rock-salt PbSe (space group Fm-3m), (001) surface, 12.4 Å film by WC -> ionization energy 4.5 eV
Hf5C2N3 (space group C2/m), neutral B interstitial (B_i), 30-atom cell, from the pure elements by MACE-MPA-0 (machine-learned potential) -> E_form 3.3 eV